First-principles data

When WTa3Si2Ge2 [Pm] is calculated with SevenNet-0 (machine-learned potential) (remark: doubtful: it relaxed to a cell whose proportions differ from the given one's by over 8%), the G_VRH is 46.74 GPa, the E_VRH is 128.9 GPa, the Voigt-Reuss-Hill Poisson ratio ν_VRH is 0.379, the longitudinal wave velocity of the polycrystalline aggregate is 4.543 km s⁻¹, the isotropic aggregate V_S is 2.005 km s⁻¹ and the elastic Debye temperature θ_D is 264.3 K.

We ran GFN1-xTB (tight binding) on hexagonal diamond Sn [P63/mmc] and found that its G_VRH is 20.64 GPa, its E_VRH is 55.34 GPa, its elastic stiffness constant C11 is 87.93 GPa, its elastic stiffness constant C12 is 46.50 GPa, its elastic stiffness constant C13 is 39.19 GPa and its elastic stiffness constant C33 is 94.43 GPa. Experiment gives Sn (I41/amd) a shear modulus of 18.4 GPa (cast) and a Young's modulus of 53.94 GPa (polycrystal, 298 K).

We ran PBEsol on Ge3SSe2 [P-3m1] and found that its G_VRH is 50.51 GPa, its E_VRH is 121.5 GPa, its elastic stiffness constant C11 is 131.6 GPa, its elastic stiffness constant C12 is 27.45 GPa, its elastic stiffness constant C13 is 45.74 GPa and its elastic stiffness constant C33 is 112.3 GPa.

We ran PET-OMAD-S+D3(BJ) (machine-learned potential) on Hf2S3Se [P3m1] and found that its G_VRH is 33.17 GPa, its E_VRH is 80.26 GPa, its elastic stiffness constant C11 is 132.2 GPa, its elastic stiffness constant C12 is 25.70 GPa, its elastic stiffness constant C13 is 16.41 GPa and its elastic stiffness constant C33 is 62.34 GPa.